{"compound": "dried amorphous SiO2, with strained, exposed Si and 1.4 free OH per nm²", "system": "C atom (in C5H5; bonded to H and 2 C; one of 4 alike) of reacted MgCp2 (split into C5H5Mg (on O) and C5H5 (on Si)), coverage 0.69 per nm²", "method": "r2SCAN+rVV10", "remark": "one small patch, and a learned potential made the glass; the surface is metastable, as it has a lower form; other products may be lower", "length of the C–H bond [Å]": 1.08, "lower end of the C–C bond-length range [Å]": 1.36, "longest C–C bond length [Å]": 1.45, "z coordinate relative to the highest non-hydrogen atom of the slab without adsorbate [Å]": 1.3}